Relaxed structures from a DFT study of Al on In's site at the In core of the 30° Shockley partial in InP (F-43m)

They can include metastable forms and reference structures, such as a clean host or a free molecule. Learned potentials proposed many of the starting structures, and made any amorphous part.

The defect in the dipole's cell (AlIn287P288), relaxed in r2SCAN:
576
Lattice="22.3452 -20.4671 0.9988 21.172 20.4671 -0.9253 0 0 16.707" pbc="T T T"
P 13.006 9.792 -0.406
In 27.549 7.217 -0.257
P 27.513 9.773 -0.256
In 15.434 10.635 -0.275
In 29.91 10.633 -0.34
P 17.895 6.389 -0.227
P 25.143 6.373 -0.196
In 20.315 7.227 -0.192
P 20.284 9.783 -0.206
In 22.698 10.628 -0.202
P 15.465 13.197 -0.249
P 22.699 13.185 -0.161
In 17.89 14.044 -0.171
In 25.105 14.034 -0.197
In 25.227 3.817 -0.136
P 17.964 16.601 -0.075
P 25.13 16.59 -0.112
In 20.387 17.47 -0.054
In 15.86 0.442 0.034
In 22.942 0.413 0.023
P 13.523 -0.481 0.14
In 28.01 -2.958 0.233
In 13.549 -3.037 0.294
P 30.529 -7.226 0.391
P 32.976 -3.74 0.366
In 11.177 -6.573 0.486
In 32.949 -6.32 0.483
P 11.227 -4.056 0.496
P 8.739 -7.291 0.622
In 6.347 -3.009 0.741
In 35.412 -2.918 0.85
P 6.394 -0.444 0.875
In 4.059 0.469 0.997
P 42.961 -0.439 1.103
In 40.565 0.425 1.17
P 4.405 3.004 1.248
P 35.609 -0.383 1.279
In 6.858 3.834 1.307
P 6.921 6.39 1.422
In 35.886 3.885 1.498
P 9.976 -0.64 1.633
P 33.451 3.173 1.573
P 35.966 6.435 1.56
In 9.359 7.208 1.617
P 11.893 2.922 1.718
In 31.159 7.247 1.68
P 31.137 9.8 1.719
In 11.795 10.675 1.664
In 14.304 3.827 1.844
P 14.245 6.384 1.763
P 28.764 6.384 1.824
P 16.653 9.789 1.824
In 26.312 10.624 1.839
P 26.458 2.974 1.945
In 28.866 3.826 1.861
P 21.526 6.376 1.903
In 16.67 7.231 1.851
In 23.938 7.222 1.892
P 23.904 9.779 1.883
In 19.074 10.634 1.881
P 19.091 13.192 1.921
P 26.305 13.181 1.877
In 21.506 14.045 1.937
P 31.268 -0.449 1.974
P 19.187 2.976 1.953
In 21.602 3.821 1.968
P 21.565 16.603 2.031
In 23.976 17.468 2.003
P 24.182 -0.438 2.107
In 12.245 0.41 2.143
In 19.349 0.426 2.133
In 26.583 0.42 2.068
P 16.947 -0.428 2.184
P 19.523 -17.482 2.3
In 21.93 -16.619 2.253
P 22.004 -14.061 2.336
In 24.419 -13.21 2.342
In 21.996 -6.391 2.339
P 21.932 -3.836 2.262
In 17.102 -2.982 2.299
In 24.346 -2.989 2.269
In 33.496 0.711 2.3
In 17.195 -13.195 2.398
P 24.445 -10.65 2.372
P 17.199 -10.641 2.427
In 19.607 -9.794 2.376
In 26.865 -9.804 2.416
P 19.584 -7.238 2.358
P 26.858 -7.245 2.384
In 14.751 -6.41 2.447
P 14.709 -3.852 2.409
P 29.236 -3.833 2.355
In 31.656 -2.946 2.391
In 29.279 -6.391 2.459
In 9.963 -3.106 2.478
P 31.727 -10.684 2.561
In 12.373 -9.83 2.565
P 12.356 -7.278 2.609
P 34.163 -7.217 2.599
In 7.534 -6.441 2.718
In 36.597 -6.393 2.827
P 7.56 -3.888 2.778
In 7.825 0.429 2.805
P 36.656 -3.834 2.919
In 39.103 -3.005 3.019
P 2.973 -0.439 3.104
P 39.363 -0.455 3.238
In 0.583 0.436 3.165
In 36.97 0.377 3.348
P 8.134 2.929 3.379
P 37.065 2.963 3.556
In 10.592 3.726 3.746
P 10.584 6.31 3.728
In 34.774 7.268 3.665
In 32.377 3.986 3.767
P 32.345 6.515 3.791
In 13.001 7.215 3.834
P 13.006 9.789 3.772
In 29.933 10.639 3.821
In 27.56 7.233 3.914
P 27.527 9.789 3.916
In 15.431 10.641 3.902
P 15.453 13.205 3.929
P 15.528 2.971 3.97
P 30.038 2.965 3.956
In 17.957 3.818 4.026
In 25.237 3.821 4.027
P 17.888 6.376 3.951
P 25.155 6.378 3.976
In 20.309 7.223 3.986
P 20.287 9.781 3.97
In 22.701 10.633 3.975
P 22.715 13.193 4.014
In 17.88 14.044 4.011
In 25.125 14.05 3.979
In 30.123 0.387 4.101
P 22.829 2.972 4.059
P 17.941 16.602 4.115
P 25.191 16.613 4.062
In 20.362 17.466 4.128
P 27.733 -0.451 4.195
P 20.587 -0.436 4.207
In 15.662 0.425 4.236
In 22.982 0.42 4.188
P 23.126 -17.473 4.339
In 25.547 -16.612 4.343
In 20.723 -2.988 4.345
In 18.292 -16.63 4.389
P 25.627 -14.055 4.435
In 20.792 -13.211 4.43
P 23.207 -7.243 4.435
In 18.379 -6.394 4.449
P 18.32 -3.84 4.38
P 25.565 -3.846 4.377
In 27.985 -2.993 4.418
P 13.222 -0.437 4.369
P 18.383 -14.067 4.473
In 28.052 -13.208 4.501
P 20.81 -10.65 4.462
P 28.09 -10.645 4.517
In 16.001 -9.8 4.527
In 23.225 -9.801 4.457
P 15.976 -7.248 4.519
In 25.627 -6.401 4.462
P 32.99 -3.728 4.54
In 13.476 -2.989 4.475
P 13.602 -10.656 4.623
In 30.518 -9.794 4.629
P 30.533 -7.221 4.566
In 11.115 -6.366 4.67
In 32.953 -6.311 4.658
P 11.059 -3.772 4.689
P 8.736 -7.271 4.792
In 6.435 -3.001 4.909
In 35.454 -2.965 5.021
P 6.738 -0.441 4.999
In 4.292 0.427 5.139
In 33.594 0.678 5.106
P 42.875 -0.441 5.294
In 40.483 0.429 5.374
P 4.442 2.982 5.415
P 35.828 -0.465 5.48
In 6.881 3.817 5.465
P 6.932 6.38 5.585
In 35.946 3.899 5.677
P 35.978 6.447 5.742
P 33.555 3.123 5.845
In 9.363 7.208 5.786
In 11.794 10.677 5.839
P 11.842 2.887 5.926
P 14.231 6.361 5.945
In 31.141 7.294 5.898
P 31.129 9.838 5.911
In 14.276 3.796 6.033
In 28.821 3.83 6.025
P 28.759 6.389 5.998
In 16.658 7.219 6.026
P 16.649 9.78 5.997
In 26.313 10.618 6.014
P 19.197 2.977 6.125
P 26.424 2.969 6.129
In 21.612 3.821 6.14
P 21.529 6.376 6.078
In 23.942 7.218 6.065
P 23.905 9.775 6.058
In 19.072 10.628 6.056
P 19.094 13.187 6.093
P 26.3 13.172 6.058
In 21.509 14.045 6.108
P 31.481 -0.375 6.172
P 21.572 16.604 6.195
In 23.982 17.478 6.159
P 16.97 -0.436 6.281
P 24.153 -0.445 6.302
In 19.366 0.426 6.267
In 26.545 0.415 6.273
In 21.908 -16.616 6.429
P 21.927 -3.838 6.449
P 19.495 -17.478 6.471
P 21.996 -14.058 6.513
In 24.411 -13.2 6.52
P 24.445 -10.642 6.548
P 19.582 -7.236 6.543
In 21.994 -6.393 6.521
P 14.711 -3.857 6.535
P 29.262 -3.812 6.528
In 17.103 -2.988 6.455
In 24.34 -2.995 6.451
In 17.206 -13.188 6.576
P 17.204 -10.634 6.613
In 19.611 -9.792 6.557
In 26.868 -9.796 6.596
P 26.867 -7.235 6.561
In 14.759 -6.412 6.606
In 29.291 -6.375 6.635
In 31.684 -2.9 6.565
In 12.104 0.402 6.564
P 31.728 -10.684 6.735
In 12.376 -9.827 6.703
P 12.361 -7.277 6.699
P 34.16 -7.216 6.776
In 7.531 -6.46 6.903
In 9.928 -3.106 6.918
In 36.593 -6.396 7.018
P 7.53 -3.911 6.998
P 36.642 -3.838 7.131
In 39.081 -2.99 7.209
P 3.001 -0.426 7.191
In 7.681 0.446 7.233
In 0.604 0.437 7.28
P 39.297 -0.438 7.464
In 36.902 0.456 7.609
P 8.09 2.966 7.581
P 9.932 -0.631 7.743
P 37.087 3.011 7.765
In 34.762 7.283 7.842
In 10.561 3.746 7.942
P 10.575 6.325 7.907
P 13.005 9.792 7.948
In 32.367 3.91 7.957
P 32.353 6.462 7.962
In 12.997 7.219 8.01
In 29.91 10.638 8.013
P 15.56 2.977 8.143
P 30.004 3.002 8.125
P 17.897 6.389 8.126
In 27.552 7.216 8.097
P 20.286 9.782 8.147
P 27.515 9.772 8.097
In 15.434 10.635 8.079
P 15.465 13.197 8.106
In 30.192 0.455 8.209
P 22.816 2.967 8.244
In 17.975 3.837 8.198
In 25.223 3.817 8.217
P 25.145 6.372 8.157
In 20.317 7.226 8.162
In 22.701 10.627 8.151
P 22.701 13.184 8.192
In 17.889 14.045 8.183
In 25.107 14.033 8.156
P 25.131 16.589 8.241
P 27.796 -0.433 8.343
P 17.962 16.603 8.279
In 20.385 17.471 8.3
P 20.537 -0.432 8.393
In 15.862 0.443 8.388
In 22.943 0.413 8.376
P 23.126 -17.473 8.503
In 25.552 -16.615 8.501
In 20.703 -2.984 8.523
P 13.524 -0.48 8.493
In 18.32 -16.619 8.585
P 25.629 -14.058 8.6
In 20.797 -13.205 8.611
P 20.818 -10.647 8.641
In 23.231 -9.797 8.636
P 23.216 -7.24 8.612
In 18.364 -6.389 8.629
In 25.635 -6.394 8.637
P 18.296 -3.832 8.56
P 25.579 -3.837 8.552
In 13.55 -3.036 8.648
In 27.999 -2.978 8.587
P 18.39 -14.058 8.654
In 28.058 -13.222 8.668
P 28.09 -10.656 8.691
In 15.986 -9.794 8.705
P 15.956 -7.237 8.701
P 30.529 -7.227 8.744
P 32.974 -3.738 8.72
P 13.576 -10.627 8.801
In 30.517 -9.8 8.804
In 11.179 -6.571 8.839
In 32.948 -6.318 8.836
P 11.229 -4.054 8.849
P 8.739 -7.287 8.975
In 6.349 -3.012 9.094
In 35.41 -2.918 9.207
P 6.393 -0.447 9.228
In 4.059 0.468 9.349
P 42.954 -0.437 9.456
In 40.557 0.426 9.524
P 35.605 -0.385 9.645
P 4.405 3.003 9.6
In 6.857 3.834 9.659
P 6.921 6.391 9.775
In 35.919 3.89 9.88
P 35.969 6.441 9.913
P 9.977 -0.64 9.987
In 9.359 7.208 9.97
In 11.795 10.676 10.017
P 11.894 2.922 10.072
P 33.51 3.149 10.067
P 14.245 6.384 10.117
In 31.147 7.283 10.059
P 31.132 9.829 10.087
In 14.305 3.827 10.197
In 28.832 3.824 10.239
P 28.764 6.384 10.18
In 16.67 7.23 10.204
In 23.94 7.221 10.247
P 16.654 9.789 10.177
P 23.906 9.778 10.237
In 19.075 10.634 10.234
In 26.315 10.624 10.193
P 26.307 13.18 10.23
P 31.274 -0.448 10.337
P 19.191 2.977 10.308
P 26.432 2.969 10.31
In 21.607 3.821 10.325
P 21.527 6.376 10.258
P 19.092 13.192 10.274
In 21.507 14.045 10.289
In 26.58 0.414 10.421
P 21.566 16.603 10.383
In 23.977 17.468 10.355
P 16.948 -0.426 10.539
P 24.178 -0.441 10.461
In 12.246 0.41 10.496
In 19.35 0.427 10.487
In 21.923 -16.62 10.608
P 21.93 -3.837 10.616
In 24.344 -2.992 10.623
P 19.512 -17.481 10.661
P 22.002 -14.062 10.691
In 24.418 -13.211 10.696
P 24.444 -10.652 10.726
In 19.61 -9.793 10.73
P 19.584 -7.237 10.712
P 26.856 -7.247 10.738
In 21.996 -6.392 10.693
P 29.234 -3.837 10.709
In 17.104 -2.98 10.653
In 31.654 -2.947 10.746
In 33.505 0.687 10.718
In 17.199 -13.191 10.752
P 17.202 -10.637 10.781
In 26.865 -9.806 10.771
In 14.753 -6.405 10.803
In 29.279 -6.394 10.813
P 14.71 -3.848 10.763
In 9.964 -3.107 10.832
P 31.727 -10.683 10.915
In 12.376 -9.821 10.922
P 12.358 -7.271 10.965
P 34.163 -7.215 10.953
In 7.537 -6.445 11.075
P 7.562 -3.891 11.133
In 36.596 -6.392 11.183
In 7.825 0.429 11.158
P 36.653 -3.831 11.278
In 39.101 -3.004 11.373
P 2.973 -0.439 11.456
In 0.583 0.436 11.516
P 39.36 -0.455 11.596
In 36.969 0.38 11.714
P 8.134 2.93 11.731
P 37.065 2.964 11.949
In 34.773 7.267 12.019
In 10.593 3.727 12.099
P 10.584 6.311 12.081
P 13.006 9.789 12.125
In 32.376 3.987 12.208
P 32.345 6.515 12.153
In 13.001 7.216 12.187
In 29.933 10.639 12.196
P 15.528 2.971 12.323
P 30.034 2.964 12.316
P 17.889 6.375 12.305
P 25.155 6.378 12.333
In 20.309 7.223 12.34
In 27.56 7.234 12.271
P 20.287 9.781 12.323
P 27.526 9.79 12.274
In 15.431 10.641 12.255
In 22.701 10.632 12.328
P 15.454 13.204 12.283
In 25.125 14.05 12.333
P 22.831 2.972 12.422
In 17.957 3.818 12.38
In 25.239 3.821 12.401
P 22.715 13.193 12.367
In 17.88 14.044 12.364
P 25.191 16.612 12.415
P 27.73 -0.453 12.55
In 22.982 0.42 12.542
In 30.119 0.385 12.459
P 17.943 16.601 12.467
In 20.363 17.465 12.481
P 20.587 -0.436 12.561
In 15.661 0.425 12.59
P 23.127 -17.473 12.691
In 25.548 -16.612 12.695
P 18.32 -3.84 12.734
P 25.564 -3.847 12.731
In 20.723 -2.988 12.7
P 13.221 -0.437 12.723
In 18.292 -16.63 12.761
P 18.383 -14.067 12.829
P 25.627 -14.055 12.788
In 20.792 -13.211 12.785
P 20.81 -10.65 12.818
In 23.225 -9.801 12.811
P 23.207 -7.244 12.79
In 18.379 -6.395 12.803
In 25.627 -6.402 12.815
In 13.476 -2.989 12.83
In 27.983 -2.994 12.771
In 28.052 -13.208 12.855
P 28.091 -10.645 12.871
In 16.001 -9.8 12.881
P 15.976 -7.248 12.874
P 30.533 -7.22 12.921
P 32.988 -3.727 12.896
P 13.602 -10.657 12.977
In 30.518 -9.794 12.983
In 11.115 -6.365 13.028
In 32.953 -6.31 13.012
P 11.059 -3.772 13.044
P 8.736 -7.271 13.156
In 6.435 -3.002 13.262
In 35.449 -2.956 13.377
P 6.738 -0.441 13.352
In 4.292 0.427 13.491
In 33.576 0.71 13.527
P 42.881 -0.442 13.646
In 40.49 0.429 13.726
P 35.817 -0.454 13.845
P 4.444 2.982 13.767
In 6.882 3.817 13.817
P 6.933 6.38 13.938
In 35.905 3.892 14.062
P 35.972 6.44 14.096
In 9.364 7.208 14.139
In 11.795 10.677 14.192
P 11.841 2.887 14.279
P 33.491 3.153 14.348
P 14.23 6.361 14.298
In 31.153 7.26 14.278
P 31.134 9.809 14.279
In 14.275 3.796 14.386
In 28.856 3.833 14.404
P 21.528 6.375 14.432
P 28.757 6.39 14.354
In 16.658 7.219 14.379
In 23.94 7.22 14.42
P 16.649 9.78 14.35
P 23.902 9.776 14.413
In 19.071 10.627 14.409
In 26.311 10.619 14.37
P 19.094 13.186 14.445
P 26.299 13.174 14.413
P 31.465 -0.383 14.534
P 19.195 2.975 14.481
P 26.451 2.974 14.495
In 21.608 3.82 14.497
In 21.509 14.044 14.461
P 21.573 16.603 14.548
In 23.983 17.477 14.513
P 16.969 -0.438 14.635
In 19.365 0.425 14.622
In 26.547 0.42 14.628
P 24.155 -0.442 14.656
P 19.507 -17.48 14.83
In 21.917 -16.615 14.784
P 21.928 -3.838 14.803
In 17.102 -2.99 14.809
In 24.342 -2.992 14.806
P 21.998 -14.057 14.867
In 17.202 -13.193 14.93
In 24.412 -13.199 14.874
P 24.445 -10.641 14.902
In 19.608 -9.794 14.912
P 19.581 -7.238 14.897
P 26.866 -7.234 14.915
In 21.993 -6.393 14.875
P 14.71 -3.861 14.889
P 29.26 -3.813 14.882
In 31.681 -2.906 14.923
In 12.103 0.402 14.918
P 17.2 -10.639 14.967
In 26.868 -9.795 14.95
In 14.757 -6.417 14.961
In 29.29 -6.375 14.99
P 31.729 -10.684 15.089
In 12.374 -9.835 15.06
P 12.359 -7.285 15.054
P 34.161 -7.216 15.129
In 7.528 -6.457 15.261
In 9.927 -3.105 15.272
In 36.594 -6.394 15.37
P 7.528 -3.908 15.353
P 36.643 -3.836 15.481
P 3.005 -0.427 15.545
In 39.084 -2.993 15.561
In 0.608 0.437 15.633
In 7.681 0.446 15.586
P 39.311 -0.442 15.816
P 8.09 2.966 15.935
In 36.92 0.451 15.961
P 9.932 -0.63 16.097
P 37.097 3.006 16.118
In 34.735 7.241 16.196
In 10.561 3.746 16.296
Al 32.368 3.907 16.323
P 10.575 6.325 16.26
P 32.352 6.305 16.315
In 12.997 7.219 16.364
P 15.557 2.976 16.496
P 30.145 3.06 16.475
In 30.208 0.493 16.562
P 22.819 2.967 16.597
In 17.971 3.837 16.551
P 20.536 -0.434 16.746
P 27.811 -0.408 16.696
P 23.134 -17.474 16.857
In 18.325 -16.618 16.936
In 25.557 -16.614 16.854
P 18.293 -3.838 16.913
P 25.589 -3.826 16.905
In 20.701 -2.987 16.877
P 18.391 -14.058 17.008
P 25.631 -14.057 16.954
In 20.798 -13.204 16.964
In 28.059 -13.221 17.021
P 28.091 -10.655 17.044
P 20.819 -10.645 16.994
In 23.233 -9.794 16.99
P 23.22 -7.236 16.966
In 18.358 -6.397 16.982
In 25.639 -6.385 16.991
In 15.971 -9.813 17.059
P 15.95 -7.252 17.054
P 13.561 -10.662 17.154
In 30.517 -9.8 17.158
